First-principles data

monoclinic ordered Sn0.5Si0.5O2 [Pc] / MACE-MPA-0+D3(BJ) (machine-learned potential) / elastic Debye temperature: 340.6 K
GeSn2SiO8 [Imm2] / MACE-MPA-0 (machine-learned potential) / elastic Debye temperature: 595.4 K
monoclinic ordered In0.4Ga0.6As [C2] / MACE-MPA-0 (machine-learned potential) / elastic Debye temperature: 247.6 K
orthorhombic PtZrSiGe [Pmm2] / MACE-MPA-0 (machine-learned potential) / elastic Debye temperature: 309.4 K